According to r2SCAN+U, the (110) surface of Sr2AlMoO6 [I4/mmm] (ending in AlMoO4 over Sr2O2, from the bulk band edges) has an electron affinity χ of 4.04 eV.